Formula & Space group & System & Theory & Remark & Result \\
\hline
(110)-oriented Ag2O3 surface & Fdd2 & 8.1 Å slab & DFT (r2SCAN) & - & surface energy γ 0.97 J m⁻² \\
Ti4Sb4Te3Se & C2 & - & DFT-PBEsol & - & atomic volume 21.9 Å³ per atom \\
Ag2ZnSnS4 & I-42m & Se substituting for Ag, 1 in 10 & PET-OMat-S (machine-learned potential) & - & substitution energy 1.69 eV \\
Ta5HfC6 & P4/mmm & chlorine at the carbon position (site 3 of 4), substituted fraction x = 1/24 & hybrid DFT (HSE06) & - & DOS near EF (about ±0.4 eV) 0.239 states/eV per atom \\
(100)-oriented ordered In0.8Al0.2P surface & I-4m2 & 6.1 Å slab & PET-OMAD-S (machine-learned potential) & - & surface energy γ 0.79 J m⁻² \\
(001)-oriented AlAu4 surface & P2_13 & 6.9 Å slab & N12 & doubtful & DOS near EF (about ±0.2 eV) 0.345 states/eV per atom \\
ordered FeGa0.5Al0.5 & Pm-3m & neutral aluminum vacancy (site 2 of 2), 32-atom simulation cell & rMS-RPBEl & doubtful & DOS near EF (about ±0.4 eV) 0.698 states/eV per atom; spin polarisation near the Fermi level -35.55 %; net magnetic moment of the simulation cell (spin only) 12.17 Bohr magnetons; highest spin moment of any atom 2.377 Bohr magnetons \\
RuI3 & P-31m & neutral iodine on the ruthenium site, 24-atom simulation cell & HSE06+D3(BJ) & - & DOS near EF (about ±0.4 eV) 0.175 states/eV per atom; spin polarisation near the Fermi level -24.57 %; net magnetic moment of the simulation cell (spin only) 4 Bohr magnetons; highest spin moment of any atom 0.826 Bohr magnetons \\
WO3 & Pbcn & iron at the tungsten position, substituted fraction x = 1/8 & PBEsol+DMFT & - & long-time d-shell moment in the paramagnet (maximum over sites) 2.083 Bohr magnetons; maximum instantaneous local moment of a d shell 2.542 Bohr magnetons \\
RbLi2SbBr6 & R-3 & (10-10) surface, 7.9 Å film & DFT (r2SCAN) & - & conduction band minimum below the vacuum level 4.51 eV \\
PtTi3O & I4/mcm & neutral oxygen vacancy, 40-atom simulation cell & hybrid DFT (HSE06) & - & DOS near EF (about ±0.4 eV) 0.664 states/eV per atom \\
YScAgIn & F-43m & neutral In-on-Ag antisite, 32-atom cell & DFT (r2SCAN) & - & mean outward relaxation of the nearest neighbours around the defect 0.040 Å; maximum host-atom displacement 0.043 Å \\
1T-NbS2 & - & bismuth at the sulfur position, substituted fraction x = 1/18 & r2SCAN+D3(BJ) & - & lattice parameter a 3.370 Å; cell length c 6.011 Å; mean dopant–neighbour distance over the 3 closest atoms 2.972 Å; change in cell volume per atom 2.234 % \\
Zr3S2Te4 & P3m1 & Hf substituting for Zr (site 2 of 3), 1 in 12 & r2SCAN+D3(BJ) & - & substitution energy 0.22 eV \\
B2 PdCu & Pm-3m & Mg substituting for Pd, 25% Mg & AM05 & - & DOS near EF (about ±0.4 eV) 0.340 states/eV per atom \\
HgAg2GeSe3Te & Cm & - & HSE12 & - & calculated bandgap 0.65 eV \\
Pd2Pt5Mg & I4/mmm & - & DFT-PBEsol & - & lowest optical phonon frequency at Γ (imaginary shown as negative) 78.65 cm⁻¹ \\
(110)-oriented Al3Fe2Ru surface & P4/mmm & 8.2 Å slab & DFT-PBEsol & - & surface energy γ 2.25 J m⁻² \\
CoSc4Sb & C2/c & neutral scandium on the antimony site, 24 atoms per supercell, pure elements as reference & r2SCAN+SOC & doubtful: it includes the strain energy of another functional's geometry & E_form 3.41 eV \\
ordered ScSe0.2S0.8 & R-3m & chlorine at the selenium position, substituted fraction x = 1/4 & DFT-PBEsol & - & substitution energy 0.67 eV \\
In4Pd5Pt4 & P-1 & aluminum at the indium position, substituted fraction x = 1/8 & MACE-MPA-0 (machine-learned potential) & - & substitution energy -0.87 eV \\
RuRh2Pd & P4/mmm & (110) surface, 7.6 Å film & DFT (LDA) & - & work function φ 5.38 eV \\
BaSi2 & R-3m & - & DFT-PBEsol & - & DOS near EF (about ±0.4 eV) 0.370 states/eV per atom \\
Al3Ga5As6Sb2 & Pm & selenium at the antimony position (next to 1 Al and 3 Ga), substituted fraction x = 1/4 & DFT (r2SCAN) & doubtful & substitution energy -0.07 eV \\